First-principles data

Compound  Space group  Functional  Mass density [g cm⁻³]  Electronic density of states at the Fermi level N(EF) [per eV per atom]
Tb₃Co₂Ge₄  C2/m, No. 12  r²SCAN  8.34  0.403